| formula | space group | system | method | remark | result |
|---|---|---|---|---|---|
| monoclinic zirconia | - | (Ca_Zr–Si_Zr) defect complex, charge -1, spin 1/2, about C1 symmetry, nucleus: Zr with 7 O at 2.03 to 2.24 Å, 2.22 Å from the atom with the most spin | PBEsol on HSE06 geometries | this charge is never the stable one; the isotropic part lacks core polarization | b(⁹¹Zr) (axial hf coupling, A∥ = a + 2b) 0.30 MHz |
| zinc-blende gallium phosphide | F-43m | Ir_Ga, N↑ − N↓ equivalent to 1 μB at q = +1 and 0 μB at q = 0 | r²SCAN | the spin is unsure; such barriers missed their lab check, and real ones can be far lower | Marcus barrier for hole capture in charge state 0 0.10 eV |
| non-crystalline InGaZnO4 formed by cooling at 3 kelvin per picosecond | - | O atom (bonded to 1 In, 1 Ga and 1 Zn; 2.73 Å from the defect) at an O vacancy holding two H (charge +2; as one H on metal and a hydroxyl; the missing O was bonded to 2 In and 2 Zn; nearest metals In at 2.1 Å, In at 2.1 Å, Zn at 2.2 Å, Zn at 2.5 Å and Ga at 3.4 Å) | r²SCAN | not checked against measurements; a learned potential made the glass; without the cell's charged background, about 0.2 eV higher per unit of positive charge; with the core hole its sign may differ | initial-state O 1s binding energy relative to the average for oxygen in the defect-free film -0.15 eV; defect-induced initial-state shift in the O 1s binding energy of the same atom 0.14 eV |
| parallel bilayer of GaSe-type GaTe with its upper layer shifted 1/6 of the cell's long diagonal from AbbA AbbA stacking | - | sites lettered from the bottom, anions in capitals, AbbA BccB is at 1/3 | r²SCAN+rVV10 | not checked against measurements | energy difference ΔE from the AbbA BccB stacking order 52.07 meV per unit cell; interlayer distance between facing atomic planes 3.998 Å; electrostatic potential step Δφ across the slab (vacuum above minus below) -6.5 mV |
| MoCl4 adsorbed on Si-terminated tetragonal MoSi2(112) precovered with 4.0 N(CH3)2 per nm² | - | 1.24 nm² cell | rev-vdW-DF2 | this method missed its lab check on clean surfaces; the surface itself rearranges; a bond is so stretched that an adsorbate may be little more than its pieces; the layer rearranges into a higher form than its reference, and a lower one may exist; an adsorbed state may be short-lived; it may split as it lands | weakening of adsorption relative to the clean surface (positive if weaker) 2.10 eV |
| N2H4* dissociation to NH2NH* + H* on C2H5/Ru(10-15) with 5.9 C2H5 species/nm² | - | 1.35 nm² surface supercell | rev-vdW-DF2 | the layer has a lower arrangement that the search missed; the barrier may be too high, as the path starts above the reactants' lowest state; the search may have missed a lower arrangement of the layer | r(N···H) of the scissile bond in the transition structure 1.37 Å; magnitude of the imaginary vibrational wavenumber at the saddle point, slab kept rigid 1128 cm-1; transition-state net Bader charge of the adsorbate -0.15 e; ZPE difference between transition state and initial state -0.19 eV |
| M-phase (P21/c) Hf0.5Zr0.5O2 (-111) film with 6 layers of metal ions and vacuum on both sides | - | Hf and Zr in alternate planes, bare, doped with 1 Ti for Hf per 44 Å² cell, dopants in the second cation layer | r²SCAN+rVV10 | not checked against measurements | dopant-induced mean bond-vector change of cation layer 1 (layers counted from the face near the dopants) 0.06 Å; dopant-induced mean bond-vector change of cation layer 2 (layers counted from the face near the dopants) 0.09 Å; dopant-induced mean bond-vector change of cation layer 3 (layers counted from the face near the dopants) 0.03 Å; dopant-induced mean bond-vector change of cation layer 4 (layers counted from the face near the dopants) 0.01 Å; dopant-induced mean bond-vector change of cation layer 5 (layers counted from the face near the dopants) 0.01 Å; dopant-induced mean bond-vector change of cation layer 6 (layers counted from the face near the dopants) 0.01 Å |
| gas-phase dissociative ionization e⁻ + WO2(OtBu)2 → WO(OtBu)2⁺ + O + 2 e⁻ | - | - | B2GP-PLYP-D3(BJ)//ωB97X-D3(BJ) | not checked against measurements | 0 K thermochemical limit for the reaction 13.82 eV |
| cubic dysprosium oxide | - | Na_Dy, 8a site, CN = 6 (O), d_avg = 2.28 Å | DD-RSH-CAM | - | nearest-neighbour distance dNN of Na (neighbour: O), charge +3 2.15 Å; off-centre displacement of the Na atom at charge +3 0.60 Å; nearest-neighbour distance dNN of Na (neighbour: O), charge +2 2.16 Å; off-centre displacement of the Na atom at charge +2 0.58 Å; nearest-neighbour distance dNN of Na (neighbour: O), charge -1 2.33 Å; off-centre displacement of the Na atom at charge -1 0.15 Å |
| NH2- and NH-covered beta-phase Si3N4(0001) (6.0 and 6.0 per nm², respectively) | - | Si atom (in Cl4H3N2Si2; bonded to 3 Cl and Si) of the adsorbed product of the step N-Si(SiCl3)Cl2* + N2H4 → N-Si(SiCl3)Cl(NHNH2)* + HCl (earlier: Si2Cl6 binds at N-H and loses Cl as HCl; SiCl3 = trichlorosilyl), adsorbed at an areal density of 0.67/nm² | HSE06 ΔSCF on r²SCAN+rVV10 geometries | not checked against measurements; the product may have lower forms | BE(Si 2p3/2) − BE(Si 2p3/2, Si bonded to 3 Cl and Si in Si2Cl6 gas) -1.91 eV |
| reaction Al(hfac)Cl* → AlCl* + hfac* on Al/Cu-terminated θ-CuAl2(101) | - | hfac: hexafluoroacetylacetonate | harmonic transition-state theory on optB88-vdW//rev-vdW-DF2 | the same calculation in rev-vdW-DF2 missed its lab check on barriers; the saddle has no imaginary mode on a rigid slab | decadic logarithm of the forward rate coefficient in s⁻¹ at 200 °C -2.3; decadic logarithm of the forward rate coefficient in s⁻¹ at 300 °C 0.5; decadic logarithm of the forward rate coefficient in s⁻¹ at 400 °C 2.4 |
| ZrO2:(La,W) in the polar Pca2₁ phase, on 12.5% and 6.25% of cation sites respectively | - | stress-free, one Zr26La4W2O64 SQS, monodomain, 1 = long axis, 3 = polarization direction with fluorite as the nonpolar reference | r²SCAN+rVV10 | not checked against measurements | C11 279 GPa; C22 326 GPa; C33 326 GPa; C23 124 GPa; C13 94 GPa; C12 117 GPa |
| Ta | Im-3m | S on Ta's site at the 1/2⟨111⟩ edge dislocation, Burgers vector 1/2⟨111⟩, line along ⟨112⟩, glide plane (110), one defect per 8.0 Å of line | RPBE on PBEsol geometries | the same calculation in r2SCAN missed its lab check | defect–dislocation binding energy, positive for attraction 1.49 eV |
| carbon on oxygen's site in a stack of monoclinic HfO2(001) sandwiched between Ti3AlC(001) electrodes | - | monoclinic HfO2 region, 9.2 Å away from the last atomic plane of the electrode at interface 1, bonded to 3×Hf, 7.5×10¹³ cm⁻² | LAK | one site in one model | stable charge state for EF at the electrode Fermi level -2 e; number of electrons transferred from the defect to the electrode (Bader) -0.23; charge state of the C atom by Bader charge partitioning -2.02 e |
| H loss from SiH3N(CH3)2* to give SiH2N(CH3)2* and H* on the Si-terminated (112) facet of tetragonal-phase WSi2 already carrying 6.4 Br adatoms per nm² | - | 1.24 nm² surface supercell | rev-vdW-DF2 | this method missed its lab check on clean surfaces' barriers; the surface itself rearranges; the layer has a lower arrangement that the search missed; the layer rearranges into a higher form than its reference, and a lower one may exist; DFT didn't follow the whole path | activation energy (Ea) relative to the adsorbed reactant state 1.00 eV |
| α-quartz SiO2(10-10) with 7.6 vicinal silanols per nm² | - | ordered monolayer of the aminosilane C10H17NSi (O-H* + R-SiMe2(NMe2) → O-SiMe2R* + HNMe2, R = phenyl), grafting density 2.55 molecules/nm², 2 per simulation cell | BEEF-vdW on rev-vdW-DF2 geometries | this kind of calculation missed its lab check; such changes were mostly too negative | coating-induced vacuum level shift without band bending -1.12 eV |
| vitreous Y2Si2O7 | - | reaction Y-O + NH3 → Y-NH2 + H-O of one molecule with one Y-O bond, d(Y–O) = 2.26 Å, site selected for a low-lying TS and product, Y attacked (8 O neighbours), O leaving (1 Si + 2 Y, at 98° and 141° to the bond) | r²SCAN+rVV10 | not checked against measurements; a learned potential made the glass; other bonds change too; the search is unsure in glasses with a metal | energy of the molecular precursor state relative to the gas-phase molecule plus the empty glass -0.82 eV |
| 4H-silicon carbide | P6_3mc | B on the Si site neighboring vanadium on the Si site, 4H polytype, charge -1, spin 1/2, on the hexagonal site of Si and the quasi-cubic site of Si, about C1 symmetry, nucleus: Si with 4 C at 1.85 to 1.89 Å, 3.11 Å from the atom with the most spin | HSE06 | the isotropic part lacks core polarization | isotropic ²⁹Si hyperfine parameter A_iso -32.9 MHz; b(²⁹Si) (A∥ = a + 2b) -1.92 MHz |
| bare rutile TiO2(110) | - | C atom (in C6H14N; bonded to H, N and 2 C; one of 2 alike) of the adsorbed product of the step SiH3(NiPr2) → SiH3* + NiPr2*, coverage 0.87 per nm² | r²SCAN ΔSCF on r²SCAN+rVV10 geometries | its lab check passed, but had no case like this; the product may have lower forms | binding energy Eb of the carbon 1s level with respect to the vacuum level of the surface without adsorbates (calibrated to one measured line) 291.21 eV |
| Mo(110) slab with a p(2×1) array of O adatoms in threefold-coordinated hollows (½ monolayer) | - | O atom (in ClMoO2; bonded to Mo, and to 2 Mo of the surface) of the adsorbed product of the step MoO2Cl2 → MoO2Cl* + Cl*, adsorbed at an areal density of 0.89/nm² | RPBE ΔSCF on r²SCAN+rVV10 geometries | not checked against measurements; the product may have lower forms | O 1s binding energy shift relative to O bonded to Mo in gas-phase MoO2Cl2 (work function of the adsorbate-free surface added) -2.86 eV |
| clean Al(111) | - | O atom (bonded to H and C, and to Al of the surface) of intact adsorbed iPrOH, adsorbed at an areal density of 0.91/nm² | r²SCAN ΔSCF on r²SCAN+rVV10 geometries | its lab check passed, but had no case like this | binding energy of the O 1s photoemission line (zero at the Fermi level, calibrated using one measured line) 534.07 eV |
| amorphous In-Ga-O with In:Ga = 1:5 | - | Ga atom (bonded to 4 O; to 5 O without the defect; 3.85 Å from the defect) at an O vacancy holding one H (charge -1; as H on metal; the missing O was bonded to 3 Ga; nearest metals Ga at 2.0 Å, Ga at 2.2 Å, Ga at 2.2 Å, Ga at 3.4 Å and In at 3.5 Å) | LAK on r²SCAN geometries | such values missed their lab check; a learned potential made the glass; it may ionize in a larger cell; metals trap two of the electrons, and in HSE06 such forms are almost never as stable as charge +1 | gallium-71 quadrupolar coupling C_Q 29.9 MHz |
| the reaction Zr(CH3C(CH2)CH3)I3* → ZrI3* + CH3C(CH2)CH3* on Al-terminated D023-ZrAl3(110) | - | - | r²SCAN+rVV10//rev-vdW-DF2 | this method puts whole depositions too far uphill | ΔE of reaction with adsorbates at infinite separation 0.37 eV |
| AlTa2C | P6_3/mmc | Be diffusing by the vacancy mechanism, Al-site substitutional–vacancy pair, vacancy also on the Al site | RPBE on r²SCAN geometries | not checked against measurements; activation energies built on it missed their lab check | barrier to migration parallel to the (001) plane 0.67 eV; highest saddle-point energy for solute jumps, relative to the most stable solute–vacancy pair 0.58 eV |
| O vacancy near the interface of HfO2/SiO2 on Si(001) (model 2) | - | 0.8 Å into amorphous SiO2 from interface 1, the upper Si(001) face against SiO2 | TASK | one site in one model; shallow levels aren't counted | thermodynamically stable charge state across the entire band gap of Si 0.00 e |
| amorphous Ga-Zn oxide (Ga:Zn = 2:1) | - | Ga atom (bonded to 4 O; 3.26 Å from the defect) at an O vacancy holding one H (charge -1; as H on metal; the missing O was bonded to 2 Ga and 1 Zn; nearest metals Ga at 1.8 Å, Ga at 1.9 Å, Ga at 3.1 Å, Ga at 3.1 Å and Zn at 3.3 Å) | r²SCAN | not checked against measurements; a learned potential made the glass; metals trap two of the electrons; without the cell's charged background, about 0.2 eV higher per unit of positive charge; with the core hole its sign may differ | initial-state Ga 1s binding energy relative to the average for gallium in the defect-free film -0.23 eV; defect-induced initial-state shift in the Ga 1s binding energy of the same atom 0.17 eV |
| heavily As-doped γ-InSe (R3m), [As] = 3.4×10²⁰ cm⁻³ (2% of Se sites) | - | bulk van der Waals crystal, ordered neutral dopants on the site next to 3 In in the layer's lower half along z, lattice fixed at undoped-host r2SCAN+rVV10 values, 3m site, without spin-orbit coupling | LAK on r²SCAN+rVV10 geometries | the same calculation in HSE06 missed its lab check; another form is close in energy, and other methods may prefer it | c-axis optical effective mass of the pure host with the Fermi level rigidly shifted to give the same hole density 0.219 m_0; Drude optical mass transverse to c for the rigid valence bands of the undoped host with the same number of holes 1.44 m_0 |
| interstitially incorporated Co in amorphous GeS2 | - | charge state -1, ground-state site in each structural model, averaged over models | r²SCAN | a learned potential made the glass; the guest binds to a flaw of the glass in some cells | Bader charge on the Co atom 0.71 e; total magnetic moment 2 μ_B |
| the aqueous cleavage of the Si-Si bond of SiH3-SiH3 (a cluster model of silicon) by HF2⁻ | - | 4 further explicit waters, etchant at 1 mol/L, associative path | ωB97M-V/SMD//B3LYP-D4 | this method missed its lab check; the change with temperature is unreliable | Gibbs free energy barrier at 80 °C (largest rise from the reactants or any preceding minimum) 105.7 kJ/mol; log10 of the per-bond transition state theory rate in s⁻¹ at 80 °C in 1 M etchant -2.8 |
| Si2H6* → 2 SiH3* on F-precovered, Si-terminated NbSi2(10-12) (16.3 F nm⁻²) | - | 1.53 nm² surface supercell | r²SCAN+rVV10//rev-vdW-DF2 | not checked against measurements; the surface itself rearranges; it may split as it lands; the layer rearranges into a higher form than its reference, and a lower one may exist; the layer has a lower arrangement that the search missed; may include a further rebuilding of the surface | ΔE of reaction with adsorbates at infinite separation 1.07 eV |
| Hf0.5Zr0.5O2:(Ge,Ce) in the polar Pca2₁ phase, on 6.25% and 6.25% of cation sites respectively | - | stress-free, one Hf14Zr14Ge2Ce2O64 SQS, monodomain, 1 = long axis, 3 = polarization direction with fluorite as the nonpolar reference | PBEsol | not checked against measurements; uncertain, as one strain is very soft | piezoelectric strain constant d33 -3.0 pm/V; piezoelectric strain constant d31 -4.3 pm/V; piezoelectric strain constant d32 -2.6 pm/V; piezoelectric strain constant d15 -5.0 pm/V; piezoelectric strain constant d24 14.2 pm/V |
| hydroxylated α-Al2O3(0001), with 15.3 bridging OH per nm² | - | C atom (in C4H10AlO4; bonded to H, O and 2 C) of the adsorbed product of the step O-AlMe(OiPr)* + O3 → O-Al(OiPr)(OOOMe)* (earlier: AlMe2(OiPr) monomer binds at O-H and loses Me as CH4), coverage 0.73 per nm² | r²SCAN ΔSCF on r²SCAN+rVV10 geometries | its lab check passed, but had no case like this; the product may have lower forms | binding energy Eb of the carbon 1s level with respect to the vacuum level of the surface without adsorbates (calibrated to one measured line) 290.18 eV |